Simulation summary

With DFT-r2SCAN, we obtain for SrCu6F8 (strontium copper fluoride) [R-3] (+2.25% biaxial (0001) strain at constant perpendicular cell length) an energy relative to the unstrained cell of 5.046 meV/atom and a mean in-plane stress, positive in tension of 3.302 GPa. Calculations on C4H16B5NO11 [P1] (biaxially strained by -1.5% in the (001) plane) with r²SCAN+rVV10 yield a calculated smallest direct gap of 6.056 eV.